Calculations on SrSn2As2 (space group R-3m, rhombohedral) with PBEsol yield an energy of formation of -0.56 eV/atom.

With PET-OMat-S (machine-learned potential), we obtain for ScTiCo2 (space group Cmmm, orthorhombic) a volume of 14.2 Å³/atom.

Calculations on BaPtInSn2 (space group Imm2, orthorhombic) with r²SCAN yield a lattice constant a of 4.808 Å, a lattice constant b of 4.954 Å, a lattice constant c of 11.38 Å, a density of 8.393 g/cm³, a mean distance to the nearest neighbour of 2.850 Å and a shortest distance from In to its first shell of neighbours of 2.721 Å.

With r²SCAN, we obtain for cadmium oxide (space group Fm-3m, cubic) (-2.25% biaxial strain in the (110) plane, other dimensions held) a mean distance to the nearest neighbour of 2.300 Å, a shortest distance from O to its first shell of neighbours of 2.300 Å and a longest distance from O to its first shell of neighbours of 2.327 Å.

With r²SCAN+SOC, we obtain for La2YGe (space group P4/mmm, tetragonal) an energy of formation of -0.41 eV/atom.

With rVV10, we obtain for ScAuTe3 (space group Cmc21, orthorhombic) a lowest optical phonon at the zone centre (negative if imaginary) of 28.42 cm⁻¹.

With MACE-MPA-0+D3(BJ) (machine-learned potential), we obtain for cinnabar-type mercury selenide (+3% biaxial strain in the (11-20) plane) an energy relative to the unstrained cell of 8.448 meV/atom and a mean in-plane stress, positive in tension of 1.641 GPa.

Calculations on LiCd2AlSe4 (space group I-42m, tetragonal) with PBEsol yield a hole mass (harmonic mean over directions) of 0.359 m_e, a shear modulus (Hill average) of 16.12 GPa, a Young's modulus (Hill average) of 43.12 GPa, an elastic constant C11 of 58.73 GPa and an elastic constant C12 of 35.31 GPa.

With HSE12s, we obtain for ordered ScZrSi0.5Ge1.5As2 (space group Fmm2, orthorhombic) a theoretical band gap of 0.00 eV.

With HSE06, we obtain for ordered In0.2Ga0.8As (space group R3m, rhombohedral) a lowest optical phonon at the zone centre (negative if imaginary) of 40.62 cm⁻¹.

With r²SCAN, we obtain for CaSiGeO5 (space group C2/c, monoclinic) a highest zone-centre vibration of the computed cell of 987.9 cm⁻¹ and an energy of mixing from CaGe2O5 and CaSi2O5 in the C2/c structure of -40.61 meV/atom.

With LDA, we obtain for ZnYPd2 (space group P4/mmm, tetragonal) an energy of formation of -0.69 eV/atom.